Q: What does HSE06 on r2SCAN geometries give for an H atom (of a hydroxyl; nearest O at 0.971 and 2.42 Å; its O has Zn at 1.94 Å (which has 4 O), Zn at 2.04 Å (4 O), Zn at 2.14 Å (4 O)) at an O vacancy holding two H (charge +2; as one H on metal and a hydroxyl; the missing O was bonded to 1 Ga and 3 Zn; nearest metals Ga at 1.7 Å, Zn at 2.1 Å, Zn at 2.3 Å, Zn at 2.9 Å and Ga at 3.4 Å) in amorphous Ga-Zn oxide (Ga:Zn = 1:2) (remark: such values missed their lab check, which had only other elements; a learned potential made the glass)?
A: The quadrupole coupling C_Q of ²H is 0.282 MHz and the field-gradient asymmetry η is 0.06.

Task: estimate the r²SCAN result for an H atom (of a hydroxyl; nearest O at 0.990 and 2.52 Å; its O has Ga at 1.88 Å (which has 5 O), Ga at 2.09 Å (5 O)) at interstitial H (charge -1; as a hydroxyl; nearest metals Zn at 2.3 Å, Ga at 2.3 Å, Ga at 2.4 Å, Ga at 2.7 Å and Ga at 3.0 Å) in a-GaZnO (Ga:Zn = 5:1) (remark: such values missed their lab check, which had only other elements; a learned potential made the glass; metals trap two of the electrons; includes a lasting rearrangement of the glass).
Answer: quadrupole coupling C_Q of ²H 0.227 MHz and field-gradient asymmetry η 0.07